Simulation summary

quartz (SiO2) in P3221, no. 154, vacant O site, charge +1, spin 1/2, about C1 symmetry, nucleus: O with 2 Si at 1.61 to 1.62 Å, 1.62 Å from the atom with the most spin, the 2nd highest in isotropic coupling's size of 3 such / hybrid DFT (HSE06) (remark: this charge is never the stable one) / p-orbital spin population in the atom's PAW sphere 0.031 electrons
wurtzite ZnO in P63mc, N on O's site next to interstitial Zn, charge +2, spin 1/2, about C1 symmetry, nucleus: O with 4 Zn at 1.94 to 1.99 Å, 3.18 Å from the atom with the most spin / hybrid DFT (HSE06) / p-orbital spin population in the atom's PAW sphere 0.042 electrons